Computed values

| Compound | Space group | Case | Functional | E_vac − EF [eV] |
|---|---|---|---|---|
| Hf3Zr | P63/mmc | (0001) surface | r2SCAN meta-GGA | 4.39 |
| SrMg2Pd | #63 | (130) face | r²SCAN+rVV10 | 3.26 |
| ThNbC2 | #62 | (001) face | r²SCAN+rVV10 | 4.04 |
| Hf2Sn | #62 | (103) face | r2SCAN meta-GGA | 3.90 |
| Mn2Fe5Al | R-3m | (12-38) surface | r2SCAN meta-GGA | 4.06 |
| Nb8Mo | Fmmm | (133) surface | r²SCAN+rVV10 | 4.65 |
| Sc2V3Si4 | P21/c | (100) surface | r2SCAN meta-GGA | 4.57 |
| gamma-ZrH | - | (112) face | r2SCAN meta-GGA | 2.90 |
| Ti4C3N | #166 | (01-18) face | r2SCAN meta-GGA | 3.88 |
| Sc5MgIn3 | #193 | (0001) face | r2SCAN meta-GGA | 3.15 |
| ScGe2 | #63 | (150) face | r2SCAN meta-GGA | 4.30 |
| Ca2Ni2Cu | #64 | (131) face, non-spin-polarized | r²SCAN+rVV10 | 3.25 |
| Bi6NbO12 | #148 | (11-20) face | r2SCAN meta-GGA | 5.24 |
| Hg5Pb | Pmmn | (100) surface | r²SCAN+rVV10 | 4.18 |
| TaGeSi | #153 | (2-1-11) face | r2SCAN meta-GGA | 4.37 |
| WRh3 | #194 | (0001) face | r2SCAN meta-GGA | 5.28 |